{"compound": "tin dioxide", "system": "atomically thin sheet, uniaxial strain of +1% in the sheet plane, transverse to the shortest primitive vector", "method": "vdW-DF2", "ΔE vs. the undeformed cell [meV per atom]": 0.929, "uniaxial membrane stress (negative in compression) [N/m]": 0.921}
{"compound": "Si4Ge3C", "space_group": "P-43m", "system": "-0.5% uniaxial strain along [111]", "method": "PET-OMAD-S (machine-learned potential)", "ΔE vs. the undeformed cell [meV per atom]": 0.111, "uniaxial normal stress (compression negative) [GPa]": -0.552}
{"compound": "SnPI", "space_group": "Cm", "system": "+2.25% shear deformation between [010] and [001]", "method": "PET-MAD-S 1.6+D3(BJ) (machine-learned potential)", "ΔE vs. the undeformed cell [meV per atom]": 0.869, "shear stress τ [GPa]": 0.430}
{"compound": "Ti4HfCN4", "space_group": "R3m", "system": "-2.25% biaxial strain in the (0001) plane", "method": "PET-OMAD-S (machine-learned potential)", "ΔE vs. the undeformed cell [meV per atom]": 14.53, "average in-plane stress (tensile positive) [GPa]": -10.93}
{"compound": "RuCu3Al8", "space_group": "C222", "system": "+1% isotropic strain within the (010) plane", "method": "LDA", "remark": "doubtful", "ΔE vs. the undeformed cell [meV per atom]": 1.499}
{"compound": "Ge2SiN4", "space_group": "I-42d", "system": "-2.25% isotropic strain within the (100) plane", "method": "PBEsol", "ΔE vs. the undeformed cell [meV per atom]": 9.322, "average in-plane stress (tensile positive) [GPa]": -6.018}
{"compound": "GaNbC2", "space_group": "P63mc", "system": "+3% isotropic strain within the (11-20) plane", "method": "MACE-MPA-0 (machine-learned potential)", "remark": "doubtful: it relaxed to a cell whose proportions differ from the given one's by over 8%", "ΔE vs. the undeformed cell [meV per atom]": 15.29, "average in-plane stress (tensile positive) [GPa]": 6.476}
{"compound": "ordered PbTe0.75Se0.25", "space_group": "Pm-3m", "system": "uniaxial [110] strain of +1%", "method": "GFN1-xTB (tight binding)", "ΔE vs. the undeformed cell [meV per atom]": 0.463, "uniaxial normal stress (compression negative) [GPa]": 0.539}
{"compound": "SnGeS3Se", "space_group": "P1", "system": "+1.5% biaxial strain in the (001) plane", "method": "r2SCAN", "ΔE vs. the undeformed cell [meV per atom]": 0.457, "average in-plane stress (tensile positive) [GPa]": 0.177}
{"compound": "V3Mn3Sn2", "space_group": "Pm", "system": "+1% uniaxial strain along [010]", "method": "MACE-MPA-0 (machine-learned potential)", "ΔE vs. the undeformed cell [meV per atom]": 0.694, "uniaxial normal stress (compression negative) [GPa]": 1.476}
{"compound": "CaMg2Sb2", "space_group": "P-3m1", "system": "uniaxial [11-20] strain of +0.5%", "method": "PET-OMAD-S+D3(BJ) (machine-learned potential)", "ΔE vs. the undeformed cell [meV per atom]": 0.139, "uniaxial normal stress (compression negative) [GPa]": 0.346}
{"compound": "ScInSiGeO7", "space_group": "P1", "system": "+2.4% isotropic strain within the (001) plane", "method": "PBEsol", "ΔE vs. the undeformed cell [meV per atom]": 8.803, "average in-plane stress (tensile positive) [GPa]": 4.704}
{"compound": "ordered Ge0.25Si0.75", "space_group": "P-4m2", "system": "(001) biaxial strain, ε_∥ = -4.5%, ε_⊥ = 0", "method": "PBEsol", "ΔE vs. the undeformed cell [meV per atom]": 59.82, "average in-plane stress (tensile positive) [GPa]": -11.26}
{"compound": "α-GeSe", "space_group": "Pnma", "system": "-1% biaxial strain in the (100) plane", "method": "rev-vdW-DF2", "ΔE vs. the undeformed cell [meV per atom]": 1.620, "average in-plane stress (tensile positive) [GPa]": -1.041}
{"compound": "Zn2SSe", "space_group": "P3m1", "system": "+3% uniaxial strain along [11-20]", "method": "Stillinger-Weber (force field)", "ΔE vs. the undeformed cell [meV per atom]": 4.985, "uniaxial normal stress (compression negative) [GPa]": 2.551}
{"compound": "Hf3ZrO8", "space_group": "P1", "system": "+1.5% biaxial strain in the (001) plane", "method": "MACE-MPA-0 (machine-learned potential)", "ΔE vs. the undeformed cell [meV per atom]": 7.112, "average in-plane stress (tensile positive) [GPa]": 6.617}